Calculated properties

1. gaseous Mg(OAc), name: (acetato)magnesium: binary-encounter-Bethe (BEB) theory on G0W0 levels//ωB97X-D3(BJ) (remark: this method missed its lab check) peak value of the total electron ionisation cross-section Q_ion 10.6 Å²